Computed values

Task: estimate the GAM result for Cd2ZnS3(100) surface (Pmn21) (8.0 Å thin film) (remark: doubtful: it includes the strain energy of another functional's geometry).
Answer: γ_surf 0.36 J/m2

Task: estimate the EAM (force field) result for the (100) surface of Ni3Al2 (Fdd2) (8.4 Å film).
Answer: γ_surf 1.89 J/m2

Q: What does SevenNet-0 (machine-learned potential) give for WNi3(0001) surface (P63/mmc) (6.3 Å thin film)?
A: The γ_surf is 2.45 J/m2.

Q: What does PET-OMat-S+D3(BJ) (machine-learned potential) give for copper indium telluride(100) surface (Pmn21) (8.8 Å thin film)?
A: The γ_surf is 0.47 J/m2.

Q: What does rSCAN give for Bi2Sb2Te3(11-20) surface (R-3m) (8.7 Å thin film) (remark: doubtful: it includes the strain energy of another functional's geometry)?
A: The γ_surf is 0.33 J/m2.

Q: What does HISS+SOC give for the (010) surface of SrLaCuSe3 (P21/m) (8.2 Å film) (remark: doubtful: it includes the strain energy of another functional's geometry)?
A: The γ_surf is 0.68 J/m2.

Q: What does r2SCAN give for PbClI(100) surface (P4/nmm) (11.8 Å thin film)?
A: The γ_surf is 0.14 J/m2.

Q: What does r2SCAN give for scheelite-type scandium vanadate(101) surface (I41/a) (4.4 Å thin film)?
A: The γ_surf is 0.59 J/m2.